Crystal, Symmetry, Case, Functional, Work function [eV]
chromium manganese selenide (CrMnSe4), "P2/m, #10", "two-dimensional (2D) nanosheet, layer number N = 1", DFT (r2SCAN), 5.83
TiWO3, C2/m, "(100) surface, 5.2 Å film", DFT (r2SCAN), 4.63